According to r²SCAN, FeNiCuGe2 (P3m1) has a B0 of 134 GPa.

When Ho (P63/mmc) is measured, the density is 8.8 g/cm³ (hexagonal, 293 K). At the r²SCAN level, hcp Ho (P63/mmc) shows a ρ of 8.62 g cm⁻³ and a density of states at the Fermi level of 0.86 per eV per atom.

According to r²SCAN, the (001) surface of Mg3Al4Rh(HPO4)4(PO4)4·8H2O (P1) (remark: may be polar) has a surface energy of 0.66 J m⁻².

At the G₀W₀@r²SCAN (with r²SCAN's spin-orbit coupling added) level, ZnIn2S4 (R3m) shows a computed Eg^dir (G0W0+SOC) of 1.31 eV and a smallest vertical gap minus band gap by single-shot GW including spin-orbit effects of 0.00 eV.